Simulation summary

| Formula | Space group | System | Functional | Remark | Result |
|---|---|---|---|---|---|
| Be1 S1 Te1 Zn1 | Cm, no. 8 | - | PET-OMat-S (machine-learned potential) | - | lowest optical phonon frequency at Γ (imaginary shown as negative) 52.02 cm-1 |
| Fe2 Ni1 O3 | I4/mmm, no. 139 | - | PET-OMat-S (machine-learned potential) | - | mean atomic volume 10.2 Å^3/atom |
| Cd2SnO4 | - | (010) film, about 10 Å thick, with Ge for the outermost Cd | PBEsol+U | - | IP 6.04 eV |
| Ti2Rh5Cu2Al5 | P4mm | - | r2SCAN | - | calculated electronic band gap 0.00 eV |
| Mo1 S3 Te1 Zr1 | P3m1, no. 156 | tantalum on the zirconium site (Ta_Zr), 1-in-4 replacement | PBE+D3(BJ) | - | ΔE_sub 0.96 eV |
| W2MoSi6 | Fmmm | (010) surface, 7.9 Å film | PBE | - | mean nearest-neighbour distance 2.549 Å; extent of the slab's atomic coordinates along the surface normal 6.362 Å; shortest interatomic distance 2.534 Å |
| CsRbCu2O4 | Amm2 | (010) surface, 12.7 Å film | PBEsol | - | specific surface energy 0.21 J/m^2 |
| α-germanium | - | (1 1 1) facet, hydrogen-terminated film, 16.6 Å thick | PBEsol | - | IP 4.38 eV |
| Ru2GeSi | P21 | (100) surface, 14.4 Å film | MACE-MPA-0 (machine-learned potential) | - | specific surface energy 1.74 J/m^2 |
| Cs1 Nb1 O6 W1 | Imma, no. 74 | neutral tungsten vacancy (V_W), simulation box of 36 atoms | PBEsol | - | mean radial shift ⟨Δr⟩ of the defect's first neighbours (negative if inward) 0.433 Å; maximum host-atom displacement 0.580 Å |
| manganese bismuth (MnBi) | P63/mmc, no. 194 | (10-10) facet, 14.6 Å thin film | r2SCAN | doubtful | spin polarisation of the electronic states near the Fermi level -10.94 % |
| As3 Ga2 In1 | Cm, no. 8 | neutral arsenic vacancy (V_As) (next to 2 Ga and 2 In), simulation box of 30 atoms | PBE | - | mean radial shift ⟨Δr⟩ of the defect's first neighbours (negative if inward) -0.243 Å; maximum host-atom displacement 0.562 Å |